First-principles data

| compound | system | theory | remark | length of the shortest hafnium–oxygen bond [angstrom] | Hf-O bond length (max) [angstrom] | length of the shortest hafnium–fluorine bond [angstrom] | Hf-F bond length (max) [angstrom] | surface–adsorbate Hf–F bond length [angstrom] |
|---|---|---|---|---|---|---|---|---|
| F-terminated monoclinic HfO2(001) (7.6 bridging F/nm²) | surface Hf atom (bonded to 4 O and 2 F, and to F of the adsorbate; 1.1 Å below the adsorbate-free surface's top heavy atom) beside intact adsorbed hexafluoroacetylacetone (enol), adsorbed at a surface density of 0.95 × 10¹⁴ per cm² | r²SCAN+rVV10 | one of several forms of this termination; the surface is metastable, as it has a lower form; at best metastable, as a reacted form is lower | 2.02 | 2.18 | 2.05 | 2.07 | 2.41 |